DFT results

Task: estimate the LDA result for ZnHgCa2S4 [#160].
Answer: calculated smallest direct gap 0.844 eV

Task: estimate the HSE06 result for Be2Li3NaS4 [#8].
Answer: calculated smallest direct gap 5.135 eV

Task: estimate the HSE06+D3 result for SO2 [#4] (under an applied pressure of 3 GPa).
Answer: calculated smallest direct gap 4.420 eV

Q: What does WC give for AlGa2InO6 [#148]?
A: The calculated smallest direct gap is 2.883 eV.